Cu6FeGeS8 (space group F-43m), at 10 GPa / PET-OMat-S (machine-learned potential) / atomic volume: 16.1 Å³ per atom
hexagonal Nb₅P₆ (space group P6₃/mcm, no. 193), +1.5% biaxial strain in the (0001) plane, other dimensions held / PBE / electronic density of states near the Fermi level (within about 0.4 eV): 0.471 states/eV per atom
trigonal ordered CdSe₀.₇₅Te₀.₂₅ (space group P3m1, no. 156), +2.4% biaxial strain in the (0001) plane / PBE / (0001) out-of-plane strain: -1.946 %
monoclinic Ni₃CoSi₈ (space group C2/m, no. 12) / PET-OMat-S (machine-learned potential) / atomic volume: 13.1 Å³ per atom
trigonal CdGe₂I₆ (space group P3̄m1, no. 164), +1% biaxial strain in the (0001) plane / GLLB-SC / theoretical E_gap: 2.93 eV
hexagonal B₂NAs (space group P6̄m2, no. 187) / GLLB-SC / theoretical minimum direct energy gap: 0.694 eV
rhombohedral PbSi₅C₄Ge₂ (space group R3, no. 146) / MACE-MPA-0 (machine-learned potential) / Voigt–Reuss–Hill shear modulus: 37.77 GPa / polycrystalline Young's modulus (Hill): 100.2 GPa / C11: 145.6 GPa / C12: 65.90 GPa / C13: 66.55 GPa / C33: 186.1 GPa
orthorhombic Ti₂WHfO₈ (space group C222, no. 21) / LDA / magnetization M: 0.08 μB/atom
hexagonal ordered In₀.₅Ga₀.₅Te (space group P6̄m2, no. 187) / MACE-MPA-0+D3(BJ) (machine-learned potential) / wavenumber of the lowest-lying optical phonon at the Brillouin zone centre (negative if imaginary): 18.25 cm-1
rhombohedral CSi₃ (space group R3̄m, no. 166) / PBE / ρ: 2.689 g/cm³ / average nearest-neighbor distance: 2.030 angstrom / a: 3.409 angstrom / unit-cell edge length c: 35.45 angstrom / mean distance d_avg of the 4 nearest atoms from the C site: 2.013 angstrom
tetragonal Hf₂SnBaO₆ (space group P4/mmm, no. 123) / SevenNet-0 (machine-learned potential) / bulk elastic modulus: 169 GPa
rhombohedral Ti₂CN (space group R3̄m, no. 166), -1.6% uniaxial strain along [0001] / PBEsol / electronic density of states near the Fermi level (within about 0.2 eV): 0.328 states/eV per atom / energy relative to the unstrained structure: 3.572 meV/atom / σ_uniaxial (tensile > 0): -7.310 GPa